Within transition-state theory on rev-vdW-DF2//r²SCAN+rVV10, the reaction Si(OH)(OtBu)3 → Si(OtBu)3* + OH* (Si(OH)(OtBu)3 = tris(tert-butoxy)(hydroxy)silane) at a full inhibitor layer of butanethiol (bound by BuSH → C4H9S* + ½ H2; 6.1 per nm²), less one molecule per cell, on clean W(110) (1.48 nm² cell, gas at 10 Pa) (remark: not checked against measurements; a surface atom is drawn up, over an unknown barrier; from a constrained structure, not a true saddle; its electronic state is in doubt; the final products' energy is unknown; the reference layer relaxed to a lower form; with estimated vibrations) is found to have a log10 of the net rate per site in s⁻¹ at 150 °C, for this reaction in the absence of competing ones of -86.0, a log10 of the net rate per site in s⁻¹ at 250 °C, for this reaction in the absence of competing ones of -70.4 and a log10 of the net rate per site in s⁻¹ at 350 °C, for this reaction in the absence of competing ones of -59.7.

The reaction O-H* + HfCpCl3 → O-HfCl3* + CpH (HfCpCl3 = trichloro(cyclopentadienyl)hafnium) at a full inhibitor layer of butanethiol (bound by BuSH + OH* → C4H9S* + H2O; 3.3 per nm²), less one molecule per cell, on amorphous HfO$_{2}$ film surface with an areal OH density of 6.7/nm² (1.19 nm² cell, gas at 10 Pa) was studied in transition-state theory on rev-vdW-DF2//r²SCAN+rVV10 (remark: not checked against measurements; one patch of a glass that a learned potential made; with estimated vibrations), where its log10 of the net rate per site in s⁻¹ at 150 °C, for this reaction in the absence of competing ones equals -4.1, its log10 of the net rate per site in s⁻¹ at 250 °C, for this reaction in the absence of competing ones equals -2.6 and its log10 of the net rate per site in s⁻¹ at 350 °C, for this reaction in the absence of competing ones equals -2.5.